Computed values

Task: estimate the TM result for trigonal CoAuCu4Sn6 (P-3m1, #164) (10 GPa).
Answer: calculated E_gap 0.0 eV